First-principles data

| Crystal | Space group | Functional | Remark | Magnetic moment per atom [Bohr magnetons per atom] |
|---|---|---|---|---|
| K4FeCrO8 | Pmn21 | r²SCAN+U | the magnetic order is undecided | 0.14 |
| dysprosium nickel silicide Dy6Ni16Si7 | Fm-3m, No. 225 | r2SCAN meta-GGA | 4f moments left out | 0.00 |
| ThSF2 | P21/m, No. 11 | r2SCAN meta-GGA | - | 0.00 |
| intermetallic ZrMoRu2 | I4/mmm, No. 139 | r²SCAN+rVV10 | - | 0.00 |
| intermetallic ThNi | Pnma, No. 62 | r²SCAN+rVV10 | - | 0.07 |
| lead hafnium oxide PbHfO4 | Cmmm, No. 65 | r2SCAN meta-GGA | - | 0.00 |
| CaLu3O2N2 | P4/mmm, No. 123 | GGA-PBE | - | 0.00 |
| 1T-MnO2 | P-3m1 | r²SCAN+U | - | 1.00 |